Cu2Rh3Y (No. 191)
functional: r2SCAN meta-GGA
ρ × λ (worst axis): 13.4 ×10⁻¹⁶ Ω m²

Sc2NiGe3 (Cm)
functional: r2SCAN meta-GGA
ρ × λ (worst axis): 21.0 ×10⁻¹⁶ Ω m²

CuNi3Ca2Si4 (No. 115)
functional: r2SCAN meta-GGA
ρ × λ (worst axis): 21.4 ×10⁻¹⁶ Ω m²

PdTi2Hf (No. 99)
functional: r2SCAN meta-GGA
ρ × λ (worst axis): 21.4 ×10⁻¹⁶ Ω m²

SnSc6Sb5 (No. 12)
functional: r2SCAN+rVV10
ρ × λ (worst axis): 37.6 ×10⁻¹⁶ Ω m²

Ni2Sc3Y (No. 26)
functional: r2SCAN meta-GGA
ρ × λ (worst axis): 36.8 ×10⁻¹⁶ Ω m²

La3PSe2 (No. 71)
functional: r2SCAN+rVV10
ρ × λ (worst axis): 21.1 ×10⁻¹⁶ Ω m²

Ni2Ca2Ge3 (No. 63)
functional: r2SCAN meta-GGA
ρ × λ (worst axis): 38.0 ×10⁻¹⁶ Ω m²

Tl3Cr2USe6 (C2/m)
functional: r2SCAN+rVV10
ρ × λ (worst axis): 86.0 ×10⁻¹⁶ Ω m²
charge-current spin polarization Pj: 100 %

Rh2YbSiP (No. 107)
functional: r2SCAN meta-GGA
ρ × λ (worst axis): 17.7 ×10⁻¹⁶ Ω m²

BaAg6Au6 (Immm)
functional: r2SCAN meta-GGA
ρ × λ (worst axis): 19.6 ×10⁻¹⁶ Ω m²

Hf2TiAl (Pmma)
functional: r2SCAN meta-GGA
ρ × λ (worst axis): 39.5 ×10⁻¹⁶ Ω m²